C8Si3Sn (P3m1, no. 156) by PET-MAD-S 1.6 (machine-learned potential) (remark: without LO-TO splitting) => highest-frequency Γ mode without LO–TO splitting 1171 cm^-1
Hg2Mg2Se5Zn (R3m, no. 160) by PET-OMat-S (machine-learned potential) (remark: without LO-TO splitting) => highest-frequency Γ mode without LO–TO splitting 298 cm^-1